Computed values

AM05 run on orthorhombic ZnMg3Na2K2P4 in Fmm2 finished: energy of mixing from KNaMg2P2 and KNaZn2P2 in the P4mm structure = 2.07 meV/atom